Simulation summary

Within PET-MAD-S 1.6 (machine-learned potential), RaF2 in Fm-3m is found to have a shear modulus (Hill average) of 20.00 GPa, a Young's modulus (Hill average) of 53.37 GPa, an elastic constant C11 of 72.31 GPa, an elastic constant C12 of 44.24 GPa, an elastic constant C44 of 25.37 GPa and a Poisson's ratio (Hill average) of 0.334. Within HSE06, the cobalt arsenide sulfide(010) surface in Pmn2_1, orthorhombic (4.5-Å-thick slab) is found to have a calculated band gap of 0.0 eV. In the lab, bulk CoAsS (cobaltite, Pca21) shows a band gap of 0.75 eV (298 K). The (10-11) surface of V2Pd2C in R-3m (9.8 Å film) was studied in HSE12s (remark: doubtful: it includes the strain energy of another functional's geometry), where its surface energy equals 1.9 J/m². Zr2FePtAs2 in I-42d, tetragonal was studied in r2SCAN, where its formation energy equals -0.9 eV per atom. the Ag2Cu7(11-20) surface in P-31m, trigonal (9.1-Å-thick slab) was studied in PBEsol, where its density of states within about 0.2 eV of the Fermi level equals 0.323 states/eV per atom. Within v2-sregTM, ZrCr5MoP4 in Amm2, orthorhombic is found to have a magnetic moment of 0.3 μB per atom. Neutral V_Mg (site 1 of 2) in Mg2CdZnO4 in P4/mmm, tetragonal (supercell of 32 atoms) was studied in r2SCAN, where its mean outward shift of the defect site's first shell of neighbours equals 0.165 Å and its largest shift of a host atom equals 0.209 Å. An ultrathin sheet of palladium(II) selenite was studied in HSE06 (remark: doubtful: it relaxed to a cell whose proportions differ from the given one's by over 8%), where its electron affinity equals 3.6 eV. Within B1WC, Ba2PbSc4O9 in R-3m, rhombohedral (remark: doubtful: it includes the strain energy of another functional's geometry) is found to have an energy of mixing from Ba3Sc4O9 and Pb3Sc4O9 in the R-3m structure of 27.84 meV/atom. the Pb3CdSeTe3(010) surface in Cm, monoclinic (8.8-Å-thick slab) was studied in HSE06, where its electron affinity equals 3.8 eV. Rh2Ni5Al7 in P2/m was studied in PBEsol, where its density of states within about 0.4 eV of the Fermi level equals 0.440 states/eV per atom. Within LDA+U, an ultrathin sheet of zirconium disulphide is found to have an ionization energy of 6.6 eV. Within PBEsol, the Y3Ir2NiAl3(10-10) surface in P-62m, hexagonal (17.9-Å-thick slab) is found to have a surface energy of 1.7 J/m². Ga_Ni in γ-nickel (site fraction 1/27) was studied in HSE06 (remark: doubtful: the cells may be in different spin or electronic states, so their differences needn't come from the stated change), where its substitution energy equals -2.8 eV. Within PBEsol, Cl_O (site 2 of 8) in Ga3AlSiO8 in Cm, monoclinic (site fraction 1/16) is found to have a substitution energy of 5.4 eV. Cs_Ba (6-fold site) in β-dibarium titanate (site fraction 1/8) was studied in HSE06, where its calculated widest gap near the Fermi level equals 3.310 eV, its calculated gap between filled and empty levels equals 2.234 eV, its net spin moment of the cell equals 1 μB and its largest spin moment on one atom equals 0.474 μB.